Computed values

compound, symmetry, case, experimental value, functional, remark, maximum zone-center phonon frequency (no LO-TO splitting) [cm⁻¹]
rutile tin dioxide, P42/mnm, "+3% biaxial strain in the (001) plane, other dimensions held", "unstrained SnO2 (rutile, P42/mnm): highest zone-centre phonon = 776 cm⁻¹ (B2g Raman)", rigid-ion Morse (force field), without LO-TO splitting, 775
PbSnBr4, P4/nmm, -, -, rVV10, without LO-TO splitting, 158
CdI2-type hafnium diselenide, -, -1.5% uniaxial strain along [11-20], -, DFT (LDA), without LO-TO splitting, 222
InGaO3, R3c, +1.6% biaxial strain in the (0001) plane, -, PET-MAD-S 1.6 (machine-learned potential), without LO-TO splitting, 635